At the r2SCAN level, α-Ga4GeO8(20-1) surface (terminated by O over Ga) shows an energy of occupied surface states above the valence band maximum of 1.00 eV and a half the trace of the surface stress tensor (tensile positive) of 1.4 N/m.